Computed values

Compound, Symmetry, System, Functional, avg. NN distance rNN [angstrom], Film thickness t from the outermost nuclear positions [angstrom], Shortest interatomic distance d_min [angstrom]
PtPd, C2/m, "(100) surface, 18.2 Å slab", DFT-PBE, 2.768, 16.03, 2.757